Simulation summary

Zn(C₂H₅)₂* dissociation into Zn(C₂H₅)* and C₂H₅* on Br-precovered Mo(110) (5.3 Br/nm²), 1.12 nm² cell by harmonic transition-state theory on RPBE//rev-vdW-DF2 (remark: the layer rearranges into a higher form than its reference, and a lower one may exist; may be too fast, as any rise to the separated fragments isn't counted) → log10 of the reactive uptake coefficient at 300 °C, excluding site blocking by the layer -9.9
the reaction HCOOH* → COOH* + H* on Ru(0001) precovered with 11.8 F per nm², 1.02 nm² cell by harmonic transition-state theory on r²SCAN+rVV10//rev-vdW-DF2 (remark: the same calculation in rev-vdW-DF2 missed its lab check on clean surfaces' barriers; any barrier to entering the layer is left out) → log10 of the reactive uptake coefficient at 300 °C, excluding site blocking by the layer -4.5
(CH₃)₂NNH₂* → N(CH₃)₂* + NH₂* on NH-precovered Ir(111) (7.8 NH/nm²), 1.03 nm² cell by harmonic transition-state theory on RPBE//rev-vdW-DF2 (remark: the layer has a lower arrangement that the search missed; any barrier to entering the layer is left out; may be too fast, as any rise to the separated fragments isn't counted) → log10 of the reactive uptake coefficient at 300 °C, excluding site blocking by the layer -21.0